At the HISS level, the Zr-As pair (Zr_Si–As_Si) in α-quartz silicon dioxide in P3_221 (μ_tot(q = +1) = 0 μB, μ_tot(q = 0) = 1 μB) (remark: one charge is never the lowest (negative U); other motions may carry the capture; one vibration describes it poorly; such barriers missed their lab check, and real ones can be far lower) shows a non-radiative electron-capture barrier by Marcus theory, starting from charge state +1 of 0.03 eV.
According to DD-r2SCAN, a substitutional Sr impurity at the Hf site in HfZrO4 (hafnium zirconate) in Pc (μ_tot(q = 0) = 0 μB, μ_tot(q = -1) = 1 μB) (remark: a lower electronic state was found; one charge is never the lowest (negative U); from an extrapolated curve; such barriers missed their lab check, and real ones can be far lower) has a non-radiative electron-capture barrier by Marcus theory, starting from charge state 0 of 0.16 eV.
According to r2SCAN, an Al monovacancy in AlAs (aluminium arsenide) (spin magnetic moments of 2 and 3 μB in charge states +1 and 0, respectively, metastable in charge state +1) (remark: the same atoms are lower as another defect; may be a broken-symmetry spin state; the spin is unsure; one charge would lose its carrier to a band; from an extrapolated curve; such barriers missed their lab check, and real ones can be far lower) has a non-radiative hole-capture barrier by Marcus theory, starting from charge state 0 of 0.13 eV.
According to HSE06, Se on Si's site next to interstitial Ni in diamond cubic Si in Fd-3m (net spin 0 μB at charge +2 and 1 μB at charge +1) (remark: such barriers missed their lab check, and real ones can be far lower) has a non-radiative electron-capture barrier by Marcus theory, starting from charge state +2 of 1.73 eV.
According to DD-r2SCAN, Zn on Cu's site in Cu2O in Pn-3m (net spin 0 μB at charge +1 and 1 μB at charge 0) (remark: such barriers missed their lab check, and real ones can be far lower) has a non-radiative hole-capture barrier by Marcus theory, starting from charge state 0 of 0.82 eV.
At the DD-r2SCAN level, Fe on Al's site in wurtzite AlN in P63mc (net spin 4 μB at charge +1 and 5 μB at charge 0) (remark: such barriers missed their lab check, and real ones can be far lower) shows a non-radiative hole-capture barrier by Marcus theory, starting from charge state 0 of 0.00 eV.
According to DD-r2SCAN, the vacancy-P pair (V_Ge–P_Si) in zinc-blende SiGe in F-43m (ordered alloy, total magnetic moment 1 μB for q = 0 and 0 μB for q = -1) (remark: the same atoms are lower as another defect; a lower electronic state was found; other motions may carry the capture; such barriers missed their lab check, and real ones can be far lower) has a non-radiative electron-capture barrier by Marcus theory, starting from charge state 0 of 0.11 eV.
At the HSE06 level, a substitutional Mg impurity at the Ti site in tetragonal strontium titanium oxide in I4/mcm (μ_tot(q = -1) = 1 μB, μ_tot(q = -2) = 0 μB) (remark: one charge is never the lowest (negative U); depends on the cell's size; may include a distortion of the host itself; from an extrapolated curve; such barriers missed their lab check, and real ones can be far lower) shows a non-radiative electron-capture barrier by Marcus theory, starting from charge state -1 of 0.69 eV, a classical barrier to hole trapping by the defect in charge state -2, from configuration-coordinate curves of 0.16 eV and a non-radiative hole-capture barrier by Marcus theory, starting from charge state -2 of 0.19 eV.
At the DD-r2SCAN level, a substitutional Co impurity at the Si site in sinoite (disilicon dinitride oxide) (μ_tot(q = 0) = 5 μB, μ_tot(q = -1) = 4 μB) (remark: such barriers missed their lab check, and real ones can be far lower) shows a non-radiative hole-capture barrier by Marcus theory, starting from charge state -1 of 0.38 eV.
According to HSE06, the vacancy-Ti pair (V_Si–Ti_Si) in 4H-carborundum (at the h site of Si and the k site of Si, spin moment 2 μB in charge state -2 and 1 μB in charge state -3) (remark: such barriers missed their lab check, and real ones can be far lower) has a non-radiative electron-capture barrier by Marcus theory, starting from charge state -2 of 0.02 eV.
At the r2SCAN level, a substitutional Ni impurity at the Ge site in rutile germanium oxide (μ_tot(q = 0) = 0 μB, μ_tot(q = -1) = 1 μB) (remark: such barriers missed their lab check, and real ones can be far lower) shows a non-radiative electron-capture barrier by Marcus theory, starting from charge state 0 of 0.17 eV, a classical barrier to hole trapping by the defect in charge state -1, from configuration-coordinate curves of 0.00 eV and a non-radiative hole-capture barrier by Marcus theory, starting from charge state -1 of 0.00 eV.
According to DD-r2SCAN, a substitutional Li impurity at the Al site in alpha-aluminium oxide in R-3c (μ_tot(q = -1) = 1 μB, μ_tot(q = -2) = 0 μB) (remark: such barriers missed their lab check, and real ones can be far lower) has a non-radiative hole-capture barrier by Marcus theory, starting from charge state -2 of 0.12 eV.
According to HISS, a substitutional Ge impurity at the Zn site in ZnSe (zinc(II) selenide) (μ_tot(q = +1) = 1 μB, μ_tot(q = 0) = 0 μB) (remark: such barriers missed their lab check, and real ones can be far lower) has a non-radiative electron-capture barrier by Marcus theory, starting from charge state +1 of 0.37 eV, a classical barrier to hole trapping by the defect in charge state 0, from configuration-coordinate curves of 0.90 eV and a non-radiative hole-capture barrier by Marcus theory, starting from charge state 0 of 0.55 eV.
At the HSE06 level, a substitutional Pt impurity at the Zr site in monoclinic zirconium oxide in P2_1/c (spin magnetic moments of 1 and 0 μB in charge states -3 and -4, respectively, metastable in charge state -3) (remark: it has rearranged away from the named sites; one charge is never the lowest (negative U); the host also self-traps holes; such barriers missed their lab check, and real ones can be far lower) shows a non-radiative hole-capture barrier by Marcus theory, starting from charge state -4 of 0.96 eV.
At the HISS level, a substitutional Cr impurity at the Ga site in CuAu-I ordered InGaAs2 (μ_tot(q = 0) = 3 μB, μ_tot(q = -1) = 4 μB) (remark: from an extrapolated curve; such barriers missed their lab check, and real ones can be far lower) shows a non-radiative electron-capture barrier by Marcus theory, starting from charge state 0 of 0.42 eV, a classical barrier to hole trapping by the defect in charge state -1, from configuration-coordinate curves of 0.04 eV and a non-radiative hole-capture barrier by Marcus theory, starting from charge state -1 of 0.03 eV.
According to HISS, a substitutional Mn impurity at the Sn site in rutile stannic oxide in P4_2/mnm (μ_tot(q = 0) = 3 μB, μ_tot(q = -1) = 4 μB) (remark: the carrier changes its orbital on the way; such barriers missed their lab check, and real ones can be far lower) has a non-radiative electron-capture barrier by Marcus theory, starting from charge state 0 of 0.02 eV, a classical barrier to hole trapping by the defect in charge state -1, from configuration-coordinate curves of 0.51 eV and a non-radiative hole-capture barrier by Marcus theory, starting from charge state -1 of 0.34 eV.
According to HSE06, interstitial Ga in GaP (gallium(III) phosphide) (μ_tot(q = +1) = 0 μB, μ_tot(q = 0) = 1 μB) (remark: one charge is never the lowest (negative U); other motions may carry the capture; one vibration describes it poorly; from an extrapolated curve; such barriers missed their lab check, and real ones can be far lower) has a non-radiative hole-capture barrier by Marcus theory, starting from charge state 0 of 0.47 eV.
At the DD-r2SCAN level, a substitutional Sb impurity at the B site in c-boron monoarsenide (μ_tot(q = +2) = 0 μB, μ_tot(q = +1) = 1 μB) (remark: such barriers missed their lab check, and real ones can be far lower) shows a non-radiative electron-capture barrier by Marcus theory, starting from charge state +2 of 1.84 eV, a classical barrier to hole trapping by the defect in charge state +1, from configuration-coordinate curves of 1.99 eV and a non-radiative hole-capture barrier by Marcus theory, starting from charge state +1 of 2.31 eV.
According to HSE06, Mn on Ti's site in anatase TiO2 in I41/amd (net spin 4 μB at charge -1 and 5 μB at charge -2) (remark: the carrier changes its orbital on the way; from an extrapolated curve; such barriers missed their lab check, and real ones can be far lower) has a non-radiative electron-capture barrier by Marcus theory, starting from charge state -1 of 0.10 eV.
At the DD-r2SCAN level, the H-Ca pair (H_i–Ca_Hf) in m-hafnium dioxide (spin magnetic moments of 0 and 1 μB in charge states +1 and 0, respectively, metastable in charge state 0) (remark: one charge is never the lowest (negative U); the carrier changes its orbital on the way; one vibration describes it poorly; the host also self-traps holes; from an extrapolated curve; such barriers missed their lab check, and real ones can be far lower) shows a non-radiative hole-capture barrier by Marcus theory, starting from charge state 0 of 0.42 eV.
According to DD-r2SCAN, N on O's site in cubic Y2O3 in Ia-3 (net spin 1 μB at charge 0 and 0 μB at charge -1) (remark: the host also self-traps holes; such barriers missed their lab check, and real ones can be far lower) has a non-radiative hole-capture barrier by Marcus theory, starting from charge state -1 of 1.05 eV.
According to r2SCAN, the In-Fe pair (In_Ga–Fe_Ga) in GaN (gallium(III) nitride) (μ_tot(q = +1) = 4 μB, μ_tot(q = 0) = 5 μB) (remark: from an extrapolated curve; such barriers missed their lab check, and real ones can be far lower) has a non-radiative hole-capture barrier by Marcus theory, starting from charge state 0 of 0.06 eV.
At the HSE06 level, the vacancy-Hf pair (V_O–Hf_In) in bixbyite indium sesquioxide in Ia-3 (6-fold O-coordinated In site, mean distance 2.19 Å, total magnetic moment 0 μB for q = +3 and 1 μB for q = +2) (remark: the pair isn't bound at some charges; the host also self-traps holes; from an extrapolated curve; such barriers missed their lab check, and real ones can be far lower) shows a non-radiative hole-capture barrier by Marcus theory, starting from charge state +2 of 1.19 eV.
According to r2SCAN, a substitutional Os impurity at the Mg site in MgO (magnesia) (μ_tot(q = +2) = 2 μB, μ_tot(q = +1) = 1 μB) (remark: such barriers missed their lab check, and real ones can be far lower) has a non-radiative electron-capture barrier by Marcus theory, starting from charge state +2 of 1.71 eV, a classical barrier to hole trapping by the defect in charge state +1, from configuration-coordinate curves of 0.14 eV and a non-radiative hole-capture barrier by Marcus theory, starting from charge state +1 of 0.11 eV.
At the r2SCAN level, the F-W pair (F_i–W_In) in InGaZnO4 (indium gallium zinc oxide) in P2/m (cations ordered, In site, first shell of 6 O with mean distance 2.19 Å, m_tot = 0 μB at q = +2 and 1 μB at q = +1, metastable (not lowest-energy) state at q = +1) (remark: from an extrapolated curve; such barriers missed their lab check, and real ones can be far lower) shows a non-radiative electron-capture barrier by Marcus theory, starting from charge state +2 of 0.11 eV and a non-radiative hole-capture barrier by Marcus theory, starting from charge state +1 of 0.12 eV.
At the HISS level, Mo on Ga's site in beta-Ga2O3 in C2/m (on the Ga site with 6 O neighbours at a mean 2.00 Å, net spin 0 μB at charge +3 and 1 μB at charge +2, in a metastable form at charge +3) (remark: such barriers missed their lab check, and real ones can be far lower) shows a non-radiative electron-capture barrier by Marcus theory, starting from charge state +3 of 1.49 eV.
At the DD-r2SCAN level, a Se substitutional in diamond (carbon) (μ_tot(q = +2) = 0 μB, μ_tot(q = +1) = 1 μB) (remark: the carrier changes its orbital on the way; such barriers missed their lab check, and real ones can be far lower) shows a non-radiative electron-capture barrier by Marcus theory, starting from charge state +2 of 1.59 eV and a non-radiative hole-capture barrier by Marcus theory, starting from charge state +1 of 2.43 eV.
At the HSE06 level, Ge on Hf's site in HfSiO4 in I41/amd (net spin 0 μB at charge 0 and 1 μB at charge -1) (remark: one charge is never the lowest (negative U); such barriers missed their lab check, and real ones can be far lower) shows a non-radiative electron-capture barrier by Marcus theory, starting from charge state 0 of 0.39 eV, a classical barrier to hole trapping by the defect in charge state -1, from configuration-coordinate curves of 1.76 eV and a non-radiative hole-capture barrier by Marcus theory, starting from charge state -1 of 0.91 eV.
At the HSE06 level, an Al monovacancy in rhombohedral lanthanum aluminum oxide in R-3c (spin magnetic moments of 2 and 1 μB in charge states +1 and 0, respectively, metastable in charge state 0) (remark: the same atoms are lower as another defect; the carrier changes its orbital on the way; such barriers missed their lab check, and real ones can be far lower) shows a non-radiative electron-capture barrier by Marcus theory, starting from charge state +1 of 2.37 eV and a non-radiative hole-capture barrier by Marcus theory, starting from charge state 0 of 0.05 eV.